Within HSE06 on r2SCAN geometries, an In atom (neighbours O at 2.04, 2.11, 2.16 and 2.24 Å; H at 1.78 Å; nearest metal In at 3.09 Å; 1.78 Å from the defect) at interstitial H (charge -1; as H on metal; nearest metals In at 1.8 Å, Ga at 1.9 Å, Ga at 2.5 Å, Ga at 2.8 Å and In at 3.8 Å) in amorphous InGaZnO4 (cooled at 3 K/ps) (remark: such values missed their lab check, which had only other elements; a learned potential made the glass; usually not the lowest form at this charge; includes a lasting rearrangement of the glass) is found to have a nuclear quadrupole interaction constant C_Q(¹¹⁵In) of 219 MHz and a quadrupole asymmetry parameter η of 0.53.